First-principles data

* Ni₅Pt (No. 12): MACE-MPA-0 (machine-learned potential) E_form -0.04 eV per atom
* InGa5PAs5 (Cm): GFN1-xTB (tight binding) (remark: without LO-TO splitting) highest optical phonon frequency at Γ 324 cm-1
* ordered Sb₂S₁.₅Te₁.₅ (No. 12): r2SCAN+rVV10 V/N 29.3 Å³ per atom
* ordered SnS₁.₅Te₀.₅ (No. 166): DFT-PBEsol cell parameter a 7.725 angstrom, lattice constant c 17.76 angstrom, density 5.005 g/cc, average nearest-neighbour interatomic distance 2.639 angstrom, min. S–1NN distance 2.583 angstrom, longest S–neighbour distance in the first coordination sphere 2.600 angstrom
* ordered Cd₀.₅Zn₀.₅S (No. 156), +1.2% biaxial strain in the (10-10) plane: DFT-r2SCAN lattice constant c 26.63 angstrom, density 4.429 g/cc, average nearest-neighbour interatomic distance 2.413 angstrom, min. Cd–1NN distance 2.512 angstrom, longest Cd–neighbour distance in the first coordination sphere 2.552 angstrom, (101̄0) out-of-plane strain -1.161 %
* ZnCoO₂ (No. 166), started as C2/m: DFT-PBEsol (remark: doubtful) electron spin polarization in an energy window around E_F -99.73 %
* YVN2Br2 (R3m), at 1 GPa: PBE+D3(BJ) relative volume variation -2.282 %
* Tl2CdSnTe4 (I-42m), -1.5% uniaxial strain along [110]: MS2 (remark: doubtful) average electron effective mass 0.19 m₀